Computed values

r²SCAN+U+rVV10 gives Br6CoSn [No. 15] a n(Co 3d) per atom summed over filled states of 7.3, a VBM-referenced center of mass of the occupied Co 3d partial DOS of -3.24 eV, a n(Sn 5s) per atom summed over filled states of 1.2, a VBM-referenced center of mass of the occupied Sn 5s partial DOS of -7.54 eV, a n(Sn 5p) per atom summed over filled states of 1.9 and a n(Br 4p) per atom summed over filled states of 5.4.

r2SCAN predicts that AlNi4ZnZr2 [No. 164] has a n(Zr 4d) per atom summed over filled states of 3.2, a band center ε_4d − EF of occupied Zr states of -2.46 eV, a n(Ni 3d) per atom summed over filled states of 8.9, a band center ε_3d − EF of occupied Ni states of -2.10 eV, a n(Zn 3d) per atom summed over filled states of 9.9 and a band center ε_3d − EF of occupied Zn states of -7.30 eV.